| crystal | space group | system | functional | result |
|---|---|---|---|---|
| Si: silicon with 3 H added and 1 Si removed, in charge state +1, structure 5aecdb | - | - | PBEsol | energy relative to the starting structure -2.94 eV |
| Pt<sub>4</sub>IrRh<sub>6</sub>(31-1) | C2/m, No. 12 | - | RPBE | RPBE-calculated nitrogen adsorption energy ΔE_N* -0.31 eV; RPBE-calculated oxygen adsorption energy ΔE_O* 0.20 eV; ΔE_N* − ΔE_O* (RPBE) -0.51 eV |
| CaPtSi3 | I4mm | (101) surface | r²SCAN | γ<sub>surf</sub> 1.1 J/m^2 |
| AlZnLiF<sub>6</sub> | P2, No. 3 | - | r²SCAN | enthalpy of formation -3.3 eV/atom |
| LiPt3B | P-62m | (10-10) surface | r²SCAN | γ<sub>surf</sub> 1.5 J/m^2 |
| PdCs<sub>2</sub>H<sub>4</sub> | P4<sub>2</sub>/mnm, No. 136 | - | HSE06 | calculated direct gap E<sub>g</sub>^dir 4.22 eV |
| Mg<sub>4</sub>TeSe<sub>2</sub>S | P-4m2, No. 115 | - | the study of doping limits (r²SCAN+rVV10, against HSE06's band edges) | n-type Fermi-level pinning position below the conduction band edge -0.52 eV; p-type doping limit relative to the valence band maximum 0.09 eV |
| inverse perovskite InSc<sub>3</sub>N | - | - | r²SCAN | crystal density 4.95 g/cm3; decomposition energy (negative if stable) -113 meV/atom; cohesive energy E<sub>c</sub> 5.13 eV/atom; DOS at E<sub>F</sub> 0.47 per eV per atom |